Calculated properties

amorphous InGaZnO4 (cooled at 270 K/ps), Ga atom (bonded to 4 O at 1.80 to 1.95 Å), defect-free, quenched sample 4 by DFT-r2SCAN (remark: such values missed their lab check; a learned potential made the glass) -> quadrupole coupling C_Q of ⁷¹Ga 26.7 MHz, field-gradient asymmetry η 0.78